Computed values

Q: What does r2SCAN give for a neutral H interstitial defect (H_i) in Cd7S6Se (space group R3m, No. 160) (42-atom supercell, referenced to the pure elements)?
A: The formation energy is 1.93 eV.

Q: What does r2SCAN+rVV10 give for a Nb dopant on a Ta site (Nb_Ta) in IrTa (space group I41/amd, No. 141) (site fraction 1/18)?
A: The substitution energy is 0.15 eV.